Calculated properties

Formula	System	Functional	Highest occupied one-electron energy level at an internuclear separation of 2 Å [eV]	Highest occupied one-electron energy level at an internuclear separation of 2.2 Å [eV]
isolated Ca⁰–Br⁰ atom pair	lowest electronic state found	scalar-relativistic r2SCAN	-3.34	-3.54